{"compound": "ZnS", "space_group": "P3m1", "system": "-3% biaxial strain in the (0001) plane", "method": "DFT-PBEsol", "E_strain [meV per atom]": 18.59, "avg. in-plane stress (+ = tension) [GPa]": -5.132}
{"compound": "KB2C6", "space_group": "Amm2", "system": "+1% uniaxial strain along [010]", "method": "DFT-PBE", "remark": "doubtful", "E_strain [meV per atom]": 1.156}
{"compound": "Co2Pd", "space_group": "P-3m1", "system": "+1.5% biaxial strain in the (0001) plane", "method": "MEAM (force field)", "E_strain [meV per atom]": 5.636, "avg. in-plane stress (+ = tension) [GPa]": 4.653}
{"compound": "hexagonal Ag3AsCa3P2", "space_group": "P-6, #174", "system": "-3% [1-100] uniaxial strain, lateral dimensions fixed", "method": "PET-OMat-S (machine-learned potential)", "E_strain [meV per atom]": 6.970, "axial stress under uniaxial loading (tensile positive) [GPa]": -3.723}